Computed values

| formula | system | theory | remark | ε(0/-1) − E_VBM, Si0.25Ge0.75 [eV] | CTL (0/-1) depth below the Si0.25Ge0.75 CBM [eV] | (0/-1) charge transition level above the VBM of amorphous SiO2 [eV] | depth of the (0/-1) defect level below the conduction band edge of amorphous SiO2 [eV] | ε(-1/-2) − E_VBM, Si0.25Ge0.75 [eV] | CTL (-1/-2) depth below the Si0.25Ge0.75 CBM [eV] |
|---|---|---|---|---|---|---|---|---|---|
| V_Ge near the interface of SiO2 on strain-relaxed Si0.25Ge0.75(001) | 3.3 Å from interface 2 on the Si0.25Ge0.75 side, at a site with 3 Ge and 1 Si nearest neighbours | DFT-HSE06 | one site in one model; a nearby site is lower; a lower state of another sort isn't counted; this method missed its lab check | 0.12 | 0.71 | 4.50 | 2.98 | 0.64 | 0.19 |